AlFeGa2Ir2Zr3 [Cm, no. 8]
functional: r2SCAN meta-GGA
remark: metallic, and in good metals electrons carry most of the heat
bulk over shear modulus: 1.93
longitudinal sound speed: 5.28 km/s
transverse sound speed: 2.92 km/s
mean sound speed: 3.25 km/s
Debye temperature: 378 K
minimum lattice thermal conductivity: 0.94 W/(m K)

BaCu2Au3 intermetallic [P6/mmm, no. 191]
functional: r2SCAN meta-GGA
remark: metallic, and in good metals electrons carry most of the heat
bulk over shear modulus: 4.37
longitudinal sound speed: 3.14 km/s
transverse sound speed: 1.32 km/s
mean sound speed: 1.49 km/s
Debye temperature: 163 K
minimum lattice thermal conductivity: 0.44 W/(m K)